Within r2SCAN, Al-site Mo at the [11̄0] symmetric tilt Σ3 (112) grain boundary in CsCl-type NiAl (most stable solute configuration, Γ = 1/0.80 atoms/nm²) is found to have a shortest Mo-Ni distance from the solute of 2.48 Å, a shortest Mo-Al distance from the solute of 2.54 Å, a net atomic charge of the Mo solute (Bader) of 0.03 e, a Hirshfeld magnetic moment of the Mo solute of 0.00 Bohr magnetons and a molybdenum solute atomic volume from Voronoi analysis of 12.5 Å^3.